First-principles data

ωB97X-V run on TS of the protolysis WCl6(g) + CH3CH2OH(g) → W(CH3CH2O)Cl5(g) + HCl(g), singlet PES finished: distance between the W and Cl atoms of the bond being broken = 3.04 Å, Mayer bond order of the breaking W–Cl bond = 0.43, distance between the H and O atoms of the bond being broken = 1.19 Å, Mayer bond order of the breaking H–O bond = 0.41, W···O separation in the nascent bond = 2.03 Å, Mayer's bond order for the nascent tungsten-oxygen bond = 0.74